Simulation summary

1. 4H-SiC, W substitutional on Si (W_Si), 4H polytype, charge -1, spin 3/2, on the hexagonal site of Si, about C3v symmetry, nucleus: Si with 4 C at 1.85 to 1.90 Å, 3.05 Å from the atom with the most spin, mean of 3 alike: HSE06 hybrid DFT (remark: the isotropic part lacks core polarization) smallest-magnitude principal value of the ²⁹Si hyperfine tensor -22.2 MHz, median-magnitude eigenvalue of A(²⁹Si) -23.7 MHz, largest-magnitude principal component of A(²⁹Si) -24.9 MHz
2. CH4 adsorbed on bare Ta(110), coverage 0.81 per nm², intact: rev-vdW-DF2 (remark: the same calculation in r2SCAN+rVV10 missed its lab check) E_ads (negative for stable adsorption) -0.11 eV
3. (0001) face of ruthenium with 25% of its hcp hollows filled by oxygen in a 2×2 superstructure, Cr atom (in C5CrO5; bonded to 5 C, and to 3 Ru of the surface) of reacted Cr(CO)6 (split into C5CrO5 (on Ru) and CO (on Ru)), θ = 0.99 nm⁻²: r2SCAN ΔSCF on r2SCAN+rVV10 geometries (remark: its lab check passed, but had no case like this; its calibration, in a metal, may not carry over; other products may be lower; less sure for a transition metal in a compound) Fermi-referenced Cr 2p3/2 XPS binding energy calibrated to a single measured peak 574.04 eV
4. amorphous gallium-zinc oxide (1:1 Ga:Zn), O atom (bonded to 2 Ga and 1 Zn; 3.28 Å from the defect) at an O vacancy holding one H (charge -1; as H on metal; the missing O was bonded to 3 Ga; nearest metals Ga at 1.8 Å, Ga at 1.9 Å, Ga at 2.3 Å, Zn at 3.1 Å and Zn at 3.2 Å): r2SCAN meta-GGA (remark: not checked against measurements; a learned potential made the glass; metals trap two of the electrons, and in HSE06 such forms are almost never as stable as charge +1; without the cell's charged background, about 0.2 eV higher per unit of positive charge; with the core hole its sign may differ) O 1s binding energy shift without final-state effects, relative to the O average in the defect-free film -0.28 eV, initial-state oxygen 1s core-electron binding energy minus that of the same atom without the defect 0.10 eV